Relaxed structures from a DFT study of Mg on Si's site next to a vacancy of C in SiC (P63mc); 4H polytype, on the C site with 4 Si at 1.88 to 1.90 Å and the Si site with 4 C at 1.88 to 1.89 Å

They can include metastable forms, forms that only their symmetry keeps from distorting, and reference structures, such as a clean host or a free molecule. Many lattices were held, and may come from another functional. Learned potentials proposed many of the starting structures, and made any amorphous part.

A supercell with the defect (79 C, 1 Mg and 79 Si atoms, charge -2), relaxed in r2SCAN:
159
Lattice="-6.1558 10.6622 0 7.6948 -2.6655 -10.0772 -12.3116 -5.3311 0" pbc="T T T"
Si 0.018 -5.376 -10.075
Si -3.073 -5.33 -10.076
Si -1.564 -2.627 -10.072
Si -0.011 0 -10.074
Si -1.523 2.671 -10.074
Si -3.11 0.179 -9.971
Si -4.479 2.517 -9.999
C -6.151 -5.325 -8.196
C -3.071 -5.327 -8.187
C -7.688 -2.656 -8.203
C -4.613 -2.655 -8.188
C -1.542 -2.661 -8.185
C 1.532 -2.668 -8.196
C 4.617 -2.667 -8.199
C -9.222 0.002 -8.203
C 0.002 0.001 -8.183
C 3.078 0.001 -8.194
C -10.765 2.666 -8.197
C -7.685 2.661 -8.19
C -1.533 2.666 -8.179
C 1.544 2.667 -8.193
C -6.154 5.322 -8.189
C -3.078 5.323 -8.193
C 0.003 5.33 -8.192
C -6.12 0.019 -8.071
C -3.05 -0.004 -8.105
C -4.605 2.674 -8.122
Si -4.612 -6.217 -7.568
Si -0.008 -3.561 -7.567
Si -6.153 -3.537 -7.569
Si -3.087 -3.548 -7.559
Si -7.653 -0.865 -7.575
Si 1.541 -0.888 -7.561
Si 4.621 -0.885 -7.57
Si -9.219 1.771 -7.568
Si 0.007 1.78 -7.553
Si 3.092 1.788 -7.57
Si -7.695 4.429 -7.561
Si -1.534 4.443 -7.556
Si 1.557 4.448 -7.569
Si -3.083 7.103 -7.574
Si 0.006 7.109 -7.568
Si -4.627 -0.874 -7.528
Si -1.53 -0.893 -7.531
Si -6.149 1.758 -7.532
Si -3.071 1.778 -7.512
Si -4.62 4.44 -7.544
C -7.695 -6.22 -5.683
C -9.232 -3.552 -5.674
C -3.079 -3.554 -5.661
C -6.156 -3.545 -5.676
C -10.77 -0.888 -5.673
C -7.704 -0.893 -5.652
C 1.541 -0.89 -5.669
C -12.313 1.778 -5.681
C -9.23 1.774 -5.673
C 0.003 1.778 -5.657
C -10.771 4.445 -5.679
C -7.698 4.441 -5.663
C -4.622 4.447 -5.655
C -1.539 4.444 -5.663
C -6.165 7.103 -5.673
C -3.092 7.102 -5.695
C -4.6 -0.895 -5.626
C -1.524 -0.893 -5.638
C -6.157 1.793 -5.628
C -3.07 1.781 -5.625
Si -6.155 -5.329 -5.057
Si -4.622 7.99 -5.053
Si -1.551 7.99 -5.059
Si -9.226 -5.328 -5.049
Si -10.765 -2.662 -5.041
Si -7.694 -2.665 -5.037
Si -4.618 -2.667 -5.032
Si -1.54 -2.671 -5.033
Si -12.304 0.005 -5.046
Si -9.233 0 -5.035
Si -6.157 0 -5.042
Si -3.071 -0.005 -5.019
Si 0.011 -0.001 -5.027
Si -10.774 2.668 -5.049
Si -7.698 2.666 -5.031
Si -4.621 2.67 -5.022
Si -1.532 2.672 -5.022
Si -9.236 5.33 -5.044
Si -6.161 5.329 -5.038
Si -3.084 5.334 -5.044
C -9.227 -5.328 -3.174
C -10.769 -2.664 -3.154
C -12.303 0.004 -3.171
C -13.907 2.633 -3.213
C -10.772 2.67 -3.182
C -12.309 5.338 -3.195
C -9.238 5.327 -3.154
C -6.165 5.326 -3.15
C -3.094 5.318 -3.172
C -4.638 7.985 -3.178
C -7.698 -2.679 -3.138
C -4.621 -2.676 -3.143
C -9.246 0.005 -3.137
C -6.162 -0.006 -3.142
C -3.073 -0.002 -3.132
C 0.008 0 -3.142
C -7.706 2.666 -3.143
C -4.621 2.662 -3.136
C -1.532 2.671 -3.138
C -7.701 7.991 -3.147
Si -7.676 -4.476 -2.514
Si -10.755 -4.443 -2.513
Si -12.301 -1.763 -2.511
Si -9.233 -1.777 -2.515
Si -6.161 -1.788 -2.518
Si -3.083 -1.786 -2.515
Si -13.861 0.866 -2.524
Si -10.791 0.924 -2.51
Si -7.704 0.888 -2.517
Si -4.622 0.882 -2.515
Si -1.531 0.891 -2.51
Si -12.369 3.536 -2.543
Si -9.256 3.549 -2.521
Si -15.415 3.553 -2.526
Si -6.164 3.55 -2.515
Si -3.081 3.555 -2.511
Si -10.786 6.2 -2.527
Si -7.7 6.214 -2.518
Si -4.617 6.218 -2.527
Si -6.156 8.878 -2.516
C -13.846 0.737 -0.707
C -15.519 3.629 -0.709
C -10.76 -4.419 -0.62
C -12.285 -1.78 -0.618
C -9.227 -1.773 -0.618
C -6.159 -1.792 -0.622
C -7.703 0.893 -0.622
C -4.628 0.876 -0.622
C -1.535 0.889 -0.621
C -10.82 0.987 -0.61
C -3.094 3.534 -0.621
C -9.232 3.574 -0.625
C -6.164 3.552 -0.621
C -13.789 6.125 -0.613
C -10.755 6.197 -0.632
C -7.686 6.222 -0.623
C -4.616 6.217 -0.636
C -9.246 8.874 -0.621
C -6.179 8.881 -0.625
Mg -13.697 2.753 -0.152
Si -12.297 -5.332 -0.009
Si -13.844 -2.655 -0.008
Si -15.365 0.008 -0.026
Si -12.338 0.018 -0.016
Si -6.168 -0.01 -0.003
Si -3.079 -0.004 -0.006
Si -16.909 2.68 -0.028
Si -4.622 2.657 -0.004
Si -15.386 5.296 -0.018
Si -6.144 5.335 -0.006
Si -10.783 7.977 -0.002
Si -7.698 7.998 -0.003
